DFT results

IrPt$_3$Rh$_4$ in R$\bar{3}$m
functional: HSE06
formation energy: 0.03 eV/atom

RuP$_4$ in C222$_1$
functional: HSE06
formation energy: -0.58 eV/atom